DFT results

| Compound | Space group | Case | Theory | Remark | ΔE_B(O 1s) relative to the perfect crystal [eV] | Initial-state component of the oxygen 1s XPS chemical shift, referenced to the defect-free host [eV] | Final-state term of the O 1s CLS (referenced to the defect-free bulk) [eV] |
|---|---|---|---|---|---|---|---|
| α-aluminum oxide | R-3c | defect pair of Ge on the Al site and Si on the Al site, charge 0, atom: O with 1 Si at 1.82 Å, 2 Al at 1.84 to 1.89 Å and 1 Ge at 2.37 Å, 1.8 Å from the defect | r²SCAN ΔSCF | such values missed their lab check | -0.23 | 0.12 | -0.35 |